{"compound": "Ga2AlP3", "space_group": "P3m1", "system": "neutral F interstitial, 24-atom cell, from the pure elements", "method": "DFT-LDA", "remark": "doubtful: it includes the strain energy of another functional's geometry", "formation energy [eV]": -2.27}
{"compound": "ordered W₀.₇₅Mo₀.₂₅", "space_group": "P2/m", "system": "neutral tungsten vacancy (VW) (site 2 of 2), Mo-rich case, periodic cell with 32 atoms", "method": "PET-OMat-S (machine-learned potential)", "formation energy [eV]": 3.23}